When MgSn₂CdS₄ [Cmmm] (at 4 GPa) is calculated with r2SCAN meta-GGA, the atomic volume is 20.6 Å³ per atom.

When Ba₂SrTi₃O₉ [Amm2] (-2.4% biaxial strain in the (001) plane) is calculated with MACE-MPA-0+D3(BJ) (machine-learned potential), the E(ε) − E(0) is 17.13 meV atom⁻¹ and the average in-plane normal stress (+ tensile, − compressive) is -9.370 GPa.